Computed values

formula & symmetry & method & remark & maximum local magnetic moment [μB] & J$_s$ [T] & min(E$_{non}$-FM) − E$_{FM}$ [meV per magnetic atom] \\
\hline
BaEr2CoO5 & Immm & r2SCAN+U & 4f moments left out & 2.44 & 0.00 & -62 \\